First-principles data

Na₂PtO₂ (#71) (+1.2% (001) biaxial strain) was studied in DFT (PBE) (remark: without LO-TO splitting), where its ω_max(Γ) equals 526 1/cm.